Crystal, Case, Functional, Remark, Result
reaction Ti(N(CH3)2)(NH)* → Ti(N(CH3)2)* + NH* on N/Ti-terminated TiN(100), -, r²SCAN+rVV10//rev-vdW-DF2, the same calculation in rev-vdW-DF2 missed its lab check; the saddle has no imaginary mode on a rigid slab, activation barrier from the adsorbed reactant 2.81 eV
gas-phase DI channel e⁻ + ZrF(NH2) → 2e⁻ + Zr(NH2)⁺ + F, -, r²SCAN-D4//ωB97X-D3(BJ), not checked against measurements; a ground state's spin is unsure, thermochemical threshold energy at 0 K 12.74 eV
clean Ru(0001), "band of the umbrella of CH3 bonded to Ru and Si (2 modes per cell) at the reacting site before the step Cl* + SiMe3* → SiMe3Cl (earlier: SiMe3Cl dissociates at its bond to Cl), lateral cell size 1.0 nm²", r²SCAN+rVV10, such values missed their lab check in r2SCAN+rVV10, harmonic wavenumber of the band's lowest mode 1295 cm-1; harmonic wavenumber of the band's highest mode 1307 cm-1
amorphous oxide with a metal composition of In:Ga:Zn = 3:2:1, "In atom (neighbours O at 2.05, 2.05, 2.10, 2.10 and 2.50 Å; nearest metal Ga at 3.00 Å; 3.97 Å from the defect) at an O vacancy (charge +1; the missing O was bonded to 3 In and 1 Ga; nearest metals Ga at 1.5 Å, In at 1.9 Å, In at 2.3 Å, In at 2.9 Å and Ga at 3.7 Å)", HSE06 on r²SCAN geometries, a learned potential made the glass; this form is never the stable one in HSE06, net s spin on the atom (in its PAW sphere) 0.003 electrons; net p spin on the atom (in its PAW sphere) 0.003 electrons; net d spin on the atom (in its PAW sphere) 0.001 electrons